Simulation summary

HSE06 gives IrPt4 [I4/m] an elastic stiffness c33 of 391.2 GPa, an elastic stiffness c44 of 63.98 GPa, a νH of 0.396, a speed of sound (longitudinal, polycrystalline) of 4.232 km/s, a polycrystalline shear wave velocity of 1.754 km/s and a Debye temperature from elastic wave velocities of 240.2 K.
PBEsol gives BeCN2 [I-4m2] an elastic stiffness c33 of 465.3 GPa, an elastic stiffness c44 of 8.11 GPa and a νH of 0.368.
LDA gives Zn4SeTe3 [P4/mmm] an elastic stiffness c33 of 111.6 GPa, an elastic stiffness c44 of 27.09 GPa, a νH of 0.296, a speed of sound (longitudinal, polycrystalline) of 4.055 km/s, a polycrystalline shear wave velocity of 2.182 km/s and a Debye temperature from elastic wave velocities of 261.5 K.
PBEsol predicts that TaNb2B6 [R-3m] has an elastic stiffness c33 of 469.8 GPa, an elastic stiffness c44 of 233.1 GPa, a νH of 0.214, a speed of sound (longitudinal, polycrystalline) of 8.257 km/s, a polycrystalline shear wave velocity of 4.981 km/s and a Debye temperature from elastic wave velocities of 786.1 K.
HSE06 gives ScMgAu2 [P4/mmm] an elastic stiffness c33 of 121.5 GPa, an elastic stiffness c44 of 45.17 GPa, a νH of 0.316, a speed of sound (longitudinal, polycrystalline) of 3.682 km/s, a polycrystalline shear wave velocity of 1.909 km/s and a Debye temperature from elastic wave velocities of 239.2 K.
HSE06 gives ZrCuSn [P63mc] an elastic stiffness c33 of 165.1 GPa, an elastic stiffness c44 of 78.88 GPa, a νH of 0.247, a speed of sound (longitudinal, polycrystalline) of 5.077 km/s, a polycrystalline shear wave velocity of 2.945 km/s and a Debye temperature from elastic wave velocities of 366.3 K.
PBEsol predicts that LaYAl2 [P4/mmm] has an elastic stiffness c33 of 87.64 GPa, an elastic stiffness c44 of 59.65 GPa, a direction-averaged ωp of 3.527 eV, an ab-plane unscreened plasma frequency of 3.665 eV, an intraband plasma frequency ωp (E ∥ c) of 3.234 eV and a direction-averaged ρλ of 23.11 10⁻¹⁶ Ω m².
HSE06+D3(BJ) predicts that MoTaSe4 [P-6m2] has an elastic stiffness c33 of 87.63 GPa, an elastic stiffness c44 of 22.59 GPa and a νH of 0.227.
rVV10 gives WSnMo2S8 [P-6m2] an elastic stiffness c33 of 53.71 GPa, an elastic stiffness c44 of 2.50 GPa and a νH of 0.326.
PBEsol gives PtCuAl2 [P-6m2] an elastic stiffness c33 of 282.6 GPa, an elastic stiffness c44 of 62.22 GPa, a direction-averaged ωp of 6.313 eV, an ab-plane unscreened plasma frequency of 5.506 eV, an intraband plasma frequency ωp (E ∥ c) of 7.677 eV and a direction-averaged ρλ of 11.09 10⁻¹⁶ Ω m².
GAM predicts that ScCoH6 [R-3m] has an elastic stiffness c33 of 118.5 GPa, an elastic stiffness c44 of 19.45 GPa, a νH of 0.297, a speed of sound (longitudinal, polycrystalline) of 5.971 km/s, a polycrystalline shear wave velocity of 3.207 km/s and a Debye temperature from elastic wave velocities of 565.7 K.
HSE06 gives Nb7Pt [I4/mmm] an elastic stiffness c33 of 323.5 GPa, an elastic stiffness c44 of 66.34 GPa, a νH of 0.339, a speed of sound (longitudinal, polycrystalline) of 5.458 km/s, a polycrystalline shear wave velocity of 2.697 km/s and a Debye temperature from elastic wave velocities of 348.2 K.
PBEsol gives Ga3PBi2 [P3m1] an elastic stiffness c33 of 96.94 GPa, an elastic stiffness c44 of 22.26 GPa, a νH of 0.289, a speed of sound (longitudinal, polycrystalline) of 3.515 km/s, a polycrystalline shear wave velocity of 1.914 km/s and a Debye temperature from elastic wave velocities of 210.3 K.
PBEsol gives Fe7Ga [I4/mmm] an elastic stiffness c33 of 221.0 GPa, an elastic stiffness c44 of 137.8 GPa, a maximum atom-resolved spin moment of 2.336 Bohr magnetons, a νH of 0.268, a speed of sound (longitudinal, polycrystalline) of 5.563 km/s and a polycrystalline shear wave velocity of 3.134 km/s.
PBEsol gives La2Zn3 [P-3m1] (remark: doubtful: two programs disagree under PBEsol) an elastic stiffness c33 of 57.32 GPa, a νH of 0.204, a speed of sound (longitudinal, polycrystalline) of 3.369 km/s, a polycrystalline shear wave velocity of 2.054 km/s and a Debye temperature from elastic wave velocities of 242.3 K.
HSE06 predicts that TiZr2Zn3 [P4/mmm] has an elastic stiffness c33 of 151.1 GPa, an elastic stiffness c44 of 87.25 GPa, a νH of 0.288, a speed of sound (longitudinal, polycrystalline) of 5.274 km/s, a polycrystalline shear wave velocity of 2.879 km/s and a Debye temperature from elastic wave velocities of 368.7 K.
PBEsol gives Ti2Si5C7 [R3m] an elastic stiffness c33 of 418.1 GPa, an elastic stiffness c44 of 38.87 GPa, a νH of 0.311, a speed of sound (longitudinal, polycrystalline) of 9.623 km/s, a polycrystalline shear wave velocity of 5.037 km/s and a Debye temperature from elastic wave velocities of 753.3 K.
HSE06 predicts that BaAu3Ga2 [P6/mmm] has an elastic stiffness c33 of 92.00 GPa, an elastic stiffness c44 of 25.34 GPa, a νH of 0.417, a speed of sound (longitudinal, polycrystalline) of 2.727 km/s, a polycrystalline shear wave velocity of 1.031 km/s and a Debye temperature from elastic wave velocities of 124.6 K.
HSE12 gives CaMg2Ag3 [P4/mmm] an elastic stiffness c33 of 70.88 GPa, an elastic stiffness c44 of 32.90 GPa, a νH of 0.316, a speed of sound (longitudinal, polycrystalline) of 3.831 km/s, a polycrystalline shear wave velocity of 1.989 km/s and a Debye temperature from elastic wave velocities of 240.4 K.
PBEsol gives VPdNi2Ge2 [P4mm] an elastic stiffness c33 of 292.4 GPa, an elastic stiffness c44 of 52.92 GPa, a νH of 0.363, a speed of sound (longitudinal, polycrystalline) of 5.410 km/s, a polycrystalline shear wave velocity of 2.506 km/s and a Debye temperature from elastic wave velocities of 356.4 K.
PBEsol predicts that CaPtSn2Si [I4mm] has an elastic stiffness c33 of 120.5 GPa, an elastic stiffness c44 of 28.13 GPa, a νH of 0.359, a speed of sound (longitudinal, polycrystalline) of 3.941 km/s, a polycrystalline shear wave velocity of 1.850 km/s and a Debye temperature from elastic wave velocities of 220.4 K.
HSE06 predicts that BaCa4Cd [P4/mmm] has an elastic stiffness c33 of 22.52 GPa, an elastic stiffness c44 of 13.39 GPa, a νH of 0.263, a speed of sound (longitudinal, polycrystalline) of 3.335 km/s, a polycrystalline shear wave velocity of 1.891 km/s and a Debye temperature from elastic wave velocities of 180.1 K.
PBEsol gives LaPdAl4Ge2 [R-3m] an elastic stiffness c33 of 154.6 GPa, an elastic stiffness c44 of 43.44 GPa, a νH of 0.283, a speed of sound (longitudinal, polycrystalline) of 5.358 km/s, a polycrystalline shear wave velocity of 2.947 km/s and a Debye temperature from elastic wave velocities of 359.8 K.
PBEsol predicts that LaRuRh2B [P4/mmm] has an elastic stiffness c33 of 355.3 GPa, an elastic stiffness c44 of 76.98 GPa, a direction-averaged ωp of 4.610 eV, an ab-plane unscreened plasma frequency of 4.351 eV, an intraband plasma frequency ωp (E ∥ c) of 5.089 eV and a direction-averaged ρλ of 10.72 10⁻¹⁶ Ω m².